Simulation summary

1. PdNiGe$_2$ (Pmn2$_1$, No. 31), biaxial ε$_∥$ = +2.4%, (001) plane: PBEsol electronic DOS in a window of about ±0.2 eV centered on the Fermi energy 0.288 states/eV per atom, E(ε) − E(0) 9.523 meV per atom, average in-plane normal stress (+ tensile, − compressive) 4.007 GPa
2. La$_2$IrSn$_4$ (Amm2, No. 38): WC electronic DOS in a window of about ±0.2 eV centered on the Fermi energy 0.567 states/eV per atom
3. Co$_2$MoAl (Fm-3m, No. 225): PBE electronic DOS in a window of about ±0.2 eV centered on the Fermi energy 0.780 states/eV per atom, average Fermi velocity 2.492 10⁵ m/s, spin polarization around the Fermi energy 62.53 %, max. atomic spin moment m$_s$ 1.186 μ_B
4. GdTiO$_2$S (P4/mmm, No. 123): PBE (remark: doubtful) electronic DOS in a window of about ±0.2 eV centered on the Fermi energy 0.868 states/eV per atom, spin polarization around the Fermi energy -66.35 %
5. HfTaSSe$_3$, two-dimensional crystal, isotropic in-plane strain of +1.6%: r2SCAN electronic DOS in a window of about ±0.2 eV centered on the Fermi energy 0.385 states/eV per atom, E(ε) − E(0) 5.956 meV per atom, average in-plane stress σ$_{2D}$ (+ tensile, − compressive) 1.509 N/m
6. Al$_3$P$_2$As (P-3m1, No. 164), biaxial ε$_∥$ = +3%, (0001) plane: LDA electronic DOS in a window of about ±0.2 eV centered on the Fermi energy 0.366 states/eV per atom
7. W$_4$VN$_5$ (I4/m, No. 87), at 3 gigapascals: PBE electronic DOS in a window of about ±0.2 eV centered on the Fermi energy 0.508 states/eV per atom, spin polarization around the Fermi energy 55.41 %, max. atomic spin moment m$_s$ 2.122 μ_B
8. TiTaC$_2$ (R-3m, No. 166): WC electronic DOS in a window of about ±0.2 eV centered on the Fermi energy 0.293 states/eV per atom
9. TiVO$_4$ (I-4m2, No. 119): PBE electronic DOS in a window of about ±0.2 eV centered on the Fermi energy 0.501 states/eV per atom, spin polarization around the Fermi energy 94.98 %, max. atomic spin moment m$_s$ 1.081 μ_B
10. B11 TiCu: LDA electronic DOS in a window of about ±0.2 eV centered on the Fermi energy 0.582 states/eV per atom, average Fermi velocity 3.906 10⁵ m/s
11. Si (I4/mmm, No. 139), Immm starting geometry: PBE electronic DOS in a window of about ±0.2 eV centered on the Fermi energy 0.409 states/eV per atom, average Fermi velocity 17.64 10⁵ m/s, energy relative to the diamond cubic phase 476.1 meV per atom
12. MgSc$_7$ (P-6m2, No. 187), biaxial ε$_∥$ = +2.4%, (0001) plane: LDA electronic DOS in a window of about ±0.2 eV centered on the Fermi energy 1.892 states/eV per atom, E(ε) − E(0) 9.286 meV per atom, average in-plane normal stress (+ tensile, − compressive) 2.812 GPa
13. CoNiGeSi (Pmc21), +3% uniaxial strain along [100]: PBE electronic DOS in a window of about ±0.2 eV centered on the Fermi energy 0.312 states/eV per atom, E(ε) − E(0) 0.891 meV per atom, uniaxial tensile stress (negative in compression) 1.132 GPa
14. OsIrSe4 (P2/m): optB88-vdW electronic DOS in a window of about ±0.2 eV centered on the Fermi energy 1.004 states/eV per atom
15. Hf2Ta3C5 (R-3m), at 3 GPa: r2SCAN electronic DOS in a window of about ±0.2 eV centered on the Fermi energy 0.236 states/eV per atom
16. B2NP (R-3m): PBEsol electronic DOS in a window of about ±0.2 eV centered on the Fermi energy 0.248 states/eV per atom, average Fermi velocity 10.07 10⁵ m/s
17. Ti$_2$NbN$_3$ (Immm, No. 71), biaxial ε$_∥$ = +2%, (100) plane: PBE electronic DOS in a window of about ±0.2 eV centered on the Fermi energy 0.453 states/eV per atom, E(ε) − E(0) 13.55 meV per atom, average in-plane normal stress (+ tensile, − compressive) 10.67 GPa
18. CsCeO$_2$ (P4/mmm, No. 123), +1% [001] uniaxial strain: r2SCAN (remark: doubtful: the run may have ended in a false, metastable or unconverged electronic or spin state) electronic DOS in a window of about ±0.2 eV centered on the Fermi energy 0.912 states/eV per atom, average Fermi velocity 1.501 10⁵ m/s, spin polarization around the Fermi energy 74.37 %, max. atomic spin moment m$_s$ 0.331 μ_B
19. NiAgCu (P3m1, No. 156): RPBE electronic DOS in a window of about ±0.2 eV centered on the Fermi energy 0.626 states/eV per atom, spin polarization around the Fermi energy -22.54 %, max. atomic spin moment m$_s$ 0.212 μ_B
20. MnFe$_2$Pd$_3$ (Pmmm, No. 47): PBEsol electronic DOS in a window of about ±0.2 eV centered on the Fermi energy 0.617 states/eV per atom, spin polarization around the Fermi energy -54.03 %, max. atomic spin moment m$_s$ 3.571 μ_B
21. TiWN$_2$ (P-6m2, No. 187), lattice parameters set to HfWN$_2$ values: r2SCAN electronic DOS in a window of about ±0.2 eV centered on the Fermi energy 0.099 states/eV per atom
22. GaAlNP (Pmm2), -0.5% biaxial strain in the (010) plane: LDA (remark: doubtful) electronic DOS in a window of about ±0.2 eV centered on the Fermi energy 0.040 states/eV per atom
23. Sn$_2$CSi (R3m, No. 160): PBE electronic DOS in a window of about ±0.2 eV centered on the Fermi energy 0.200 states/eV per atom, average Fermi velocity 3.879 10⁵ m/s
24. α-Sc: PBE (remark: doubtful) electronic DOS in a window of about ±0.2 eV centered on the Fermi energy 2.012 states/eV per atom, average Fermi velocity 2.271 10⁵ m/s
25. C15 CaAl$_2$ (Fd-3m, No. 227): AM05 electronic DOS in a window of about ±0.2 eV centered on the Fermi energy 0.464 states/eV per atom
26. ZrTiWSi$_6$ (P2, No. 3), biaxial ε$_∥$ = -0.75%, (001) plane: PBEsol electronic DOS in a window of about ±0.2 eV centered on the Fermi energy 0.249 states/eV per atom, E(ε) − E(0) 2.259 meV per atom, average in-plane normal stress (+ tensile, − compressive) -3.339 GPa
27. half-Heusler VNiAs: r2SCAN electronic DOS in a window of about ±0.2 eV centered on the Fermi energy 0.718 states/eV per atom, average Fermi velocity 1.474 10⁵ m/s, spin polarization around the Fermi energy 97.79 %, max. atomic spin moment m$_s$ 1.950 μ_B
28. YTiO$_3$ (P6$_3$/mmc, No. 194): PW91 electronic DOS in a window of about ±0.2 eV centered on the Fermi energy 0.528 states/eV per atom
29. Lu$_2$CrN$_2$O$_2$ (P-6m2, No. 187), at 3 gigapascals: PBEsol electronic DOS in a window of about ±0.2 eV centered on the Fermi energy 0.122 states/eV per atom, spin polarization around the Fermi energy 6.64 %, max. atomic spin moment m$_s$ 1.538 μ_B
30. Ta$_2$MoVC$_4$ (C2/m, No. 12): PBEsol electronic DOS in a window of about ±0.2 eV centered on the Fermi energy 0.381 states/eV per atom
31. FeSi-type MnSi, biaxial ε$_∥$ = -0.5%, (001) plane: PBE electronic DOS in a window of about ±0.2 eV centered on the Fermi energy 0.608 states/eV per atom, spin polarization around the Fermi energy -53.06 %, max. atomic spin moment m$_s$ 1.015 μ_B, E(ε) − E(0) 0.934 meV per atom, average in-plane normal stress (+ tensile, − compressive) -2.244 GPa; vs lab value: unstrained MnSi (cubic B20, P213): ordered moment = 0.4 μB (for Mn, helimagnetic ordered state)
32. cubic MnAuK2F6 (Fm-3m, no. 225), same cell size and shape as K2AgMnF6: PBE electronic DOS in a window of about ±0.2 eV centered on the Fermi energy 0.137 states/eV per atom, spin polarization around the Fermi energy 100 %, max. atomic spin moment m$_s$ 3.714 μ_B